First-principles data

PET-MAD-S 1.6 (machine-learned potential) run on BaF₆Ge₂ (Immm, no. 71) finished: lowest ω_opt(Γ) (< 0 if imaginary) = -129.2 cm⁻¹
GGA-PBEsol run on AgO₄VZn (I-4, no. 82), +0.8% isotropic strain within the (100) plane finished: lowest ω_opt(Γ) (< 0 if imaginary) = 56.95 cm⁻¹
r²SCAN run on chalcopyrite P₂SiZn, under 10 GPa finished: lowest ω_opt(Γ) (< 0 if imaginary) = 98.89 cm⁻¹, ⟨ε∞⟩ = 9.500, mean long-wavelength refractive index = 3.082; vs experiment: P2SiZn (I-42d) at ambient pressure: electronic permittivity 9.26 (in the basal plane, 300 K, infrared reflectivity), refractive index 3.06 (at 900 nm, in the basal plane, 300 K)
EAM (force field) run on Al₂Co₃W (P4/mmm, no. 123), -1.5% isotropic strain within the (001) plane (remark: doubtful: it relaxed to a cell whose proportions differ from the given one's by over 8%) finished: lowest ω_opt(Γ) (< 0 if imaginary) = 82.28 cm⁻¹
PET-OMat-S (machine-learned potential) run on Au2ZnSiS2Te2 (C2) finished: lowest ω_opt(Γ) (< 0 if imaginary) = 24.88 cm⁻¹
GGA-PBEsol run on Cd₂Sc (P6/mmm, no. 191), same cell size and shape as ScZn₂ finished: lowest ω_opt(Γ) (< 0 if imaginary) = -27.27 cm⁻¹
GGA-PBEsol run on GaN₂SnTi₄ (P-6m2, no. 187) finished: lowest ω_opt(Γ) (< 0 if imaginary) = 78.87 cm⁻¹, ρph(300 K) in the ab plane = 19.77 micro-ohm cm, phonon contribution to the c-axis resistivity at 300 K = 45.55 micro-ohm cm, electron-phonon coupling constant λ = 0.328, electron mean free path (EMFP) at 300 K = 6.718 nm
PET-OMat-S (machine-learned potential) run on BGaTa₂ (P6₃/mmc, no. 194) finished: lowest ω_opt(Γ) (< 0 if imaginary) = 60.01 cm⁻¹